First-principles data

Formula; System; Functional; Remark; Result
Er-doped wurtzite GaN with Er on 16.7% of cation sites; cell and ions relaxed to zero stress, one Ga40Er8N48 SQS cell, single ferroelectric domain; DFT (r2SCAN); not checked against measurements; "piezoelectric coefficient e33 1.22 C/m2; piezoelectric coefficient e31 -0.51 C/m2; piezoelectric coefficient e15 -0.30 C/m2; effective piezoelectric stress coefficient e31,f of a clamped film -0.99 C/m2"
wz-Al0.67Sc0.33N with Ti and compensating vacancies on 6.25% and 2.08% of the cation lattice sites, respectively; cell and ions relaxed to zero stress, one Al28Sc16Ti3N48 SQS cell, single ferroelectric domain; r²SCAN+rVV10; not checked against measurements; "piezoelectric coefficient e33 3.04 C/m2; piezoelectric coefficient e31 -0.76 C/m2; piezoelectric coefficient e15 -0.14 C/m2; effective piezoelectric stress coefficient e31,f of a clamped film -3.17 C/m2"
Er-doped wurtzite AlN with Er on 41.7% of cation sites; cell and ions relaxed to zero stress, one Al28Er20N48 SQS cell, single ferroelectric domain; r²SCAN+rVV10; not checked against measurements; "piezoelectric coefficient e33 2.23 C/m2; piezoelectric coefficient e31 -0.74 C/m2; piezoelectric coefficient e15 -0.35 C/m2; effective piezoelectric stress coefficient e31,f of a clamped film -2.14 C/m2"
Ca-doped wurtzite ZnO with Ca on 8.33% of cation sites; (0001) film, biaxial strain ε = -3%, one Zn44Ca4O48 quasirandom cell, no domain walls; DFT (PBEsol); not checked against measurements; "piezoelectric coefficient e33 0.92 C/m2; piezoelectric coefficient e31 -0.80 C/m2; piezoelectric coefficient e15 -0.61 C/m2; effective piezoelectric stress coefficient e31,f of a clamped film -1.24 C/m2"
polar orthorhombic (Pca21) ZrO2 with Co on 6.25% of the cation sites and compensating vacancies on 3.12% of the O sites; stress-free, one quasi-random Zr30Co2O62 cell, single domain, axis 1 the long one and 3 along the polarization as counted from fluorite; DFT (r2SCAN); not checked against measurements; "piezoelectric coefficient e33 -1.14 C/m2; piezoelectric coefficient e31 -1.67 C/m2; piezoelectric coefficient e32 -1.81 C/m2; piezoelectric coefficient e15 -0.25 C/m2; piezoelectric coefficient e24 0.61 C/m2"
wurtzite-type GaN with magnesium substituted on 25% and silicon on 25% of the cation sites; cell and ions relaxed to zero stress, one Ga24Mg12Si12N48 SQS cell, single ferroelectric domain; DFT (r2SCAN); not checked against measurements; "piezoelectric coefficient e33 1.03 C/m2; piezoelectric coefficient e31 -0.42 C/m2; piezoelectric coefficient e15 -0.25 C/m2; effective piezoelectric stress coefficient e31,f of a clamped film -0.71 C/m2"
wurtzite-type GaN with lithium substituted on 12.5% and tantalum on 12.5% of the cation sites; cell and ions relaxed to zero stress, one Ga36Li6Ta6N48 SQS cell, single ferroelectric domain; r²SCAN+rVV10; "not checked against measurements; functionals disagree widely"; piezoelectric coefficient e33 -0.22 C/m2
wurtzite-type Al0.67Sc0.33N with magnesium substituted on 4.17% and titanium on 4.17% of the cation sites; cell and ions relaxed to zero stress, one Al28Sc16Ti2Mg2N48 SQS cell, single ferroelectric domain; DFT (r2SCAN); not checked against measurements; "piezoelectric coefficient e33 2.58 C/m2; piezoelectric coefficient e31 -0.68 C/m2; piezoelectric coefficient e15 -0.21 C/m2; effective piezoelectric stress coefficient e31,f of a clamped film -2.43 C/m2"
Y-doped wurtzite Al0.67Sc0.33N with Y on 16.7% of cation sites; (0001) film, biaxial strain ε = +2%, one Al24Sc16Y8N48 quasirandom cell, no domain walls; DFT (LDA); not checked against measurements; "piezoelectric coefficient e33 4.24 C/m2; piezoelectric coefficient e31 -0.92 C/m2; piezoelectric coefficient e15 -0.13 C/m2; effective piezoelectric stress coefficient e31,f of a clamped film -5.16 C/m2"
Sb-doped wurtzite AlN with Sb on 16.7% of cation sites; cell and ions relaxed to zero stress, one Al40Sb8N48 SQS cell, single ferroelectric domain; hybrid DFT (HSE06); not checked against measurements; "piezoelectric coefficient e33 1.03 C/m2; piezoelectric coefficient e31 -0.08 C/m2; piezoelectric coefficient e15 -0.12 C/m2; effective piezoelectric stress coefficient e31,f of a clamped film -0.38 C/m2"
wurtzite GaN with Be on 8.33% of the cation sites and O on 8.33% of the anion sites; stress-free, one quasi-random Ga44Be4N44O4 cell, single domain; hybrid DFT (HSE06); not checked against measurements; "piezoelectric coefficient e33 1.00 C/m2; piezoelectric coefficient e31 -0.03 C/m2; piezoelectric coefficient e15 -0.14 C/m2; effective piezoelectric stress coefficient e31,f of a clamped film -0.24 C/m2"
polar orthorhombic (Pca21) ZrO2 with Al on 6.25% of the cation sites and W on 3.12% of the cation sites; zero stress, single Zr29Al2WO64 SQS, single domain, axis 1 ∥ long axis, axis 3 ∥ P (fluorite reference); DFT (LDA); not checked against measurements; "piezoelectric coefficient e33 -2.07 C/m2; piezoelectric coefficient e31 -1.89 C/m2; piezoelectric coefficient e32 -2.03 C/m2; piezoelectric coefficient e15 -0.29 C/m2; piezoelectric coefficient e24 0.90 C/m2"
AlN (wurtzite, overall cation-site occupancy: Mg 25%, Zr 25%, adjacent basal planes filled with dopants in turn); fully relaxed Al24Mg12Zr12N48 supercell, single-domain; DFT (r2SCAN); not checked against measurements; "piezoelectric coefficient e33 1.47 C/m2; piezoelectric coefficient e31 -0.49 C/m2; piezoelectric coefficient e15 -0.44 C/m2; effective piezoelectric stress coefficient e31,f of a clamped film -1.21 C/m2"
wurtzite AlN with Yb on 33.3% of the cation sites; stress-free, one quasi-random Al32Yb16N48 cell, single domain; r²SCAN+rVV10; not checked against measurements; "piezoelectric coefficient e33 2.19 C/m2; piezoelectric coefficient e31 -0.77 C/m2; piezoelectric coefficient e15 -0.34 C/m2; effective piezoelectric stress coefficient e31,f of a clamped film -1.99 C/m2"
Zn-substituted wurtzite AlN, 18.8% on cation sites, with 6.25% of N sites vacant to compensate; cell and ions relaxed to zero stress, one Al39Zn9N45 SQS cell, single ferroelectric domain; DFT (LDA); not checked against measurements; "piezoelectric coefficient e33 1.49 C/m2; piezoelectric coefficient e31 -0.53 C/m2; piezoelectric coefficient e15 -0.33 C/m2; effective piezoelectric stress coefficient e31,f of a clamped film -1.05 C/m2"
polar orthorhombic (Pca21) ZrO2 with La on 6.25% of the cation sites and Ta on 6.25% of the cation sites; (001) layer strained biaxially by +2%, random alloy modelled by a single Zr28La2Ta2O64 SQS, no domain walls, long axis as 1 and polarization direction as 3, fluorite taken as the nonpolar reference; DFT (LDA); not checked against measurements; "piezoelectric coefficient e33 -2.50 C/m2; piezoelectric coefficient e31 -2.55 C/m2; piezoelectric coefficient e32 -1.99 C/m2; piezoelectric coefficient e15 -0.46 C/m2; piezoelectric coefficient e24 0.64 C/m2"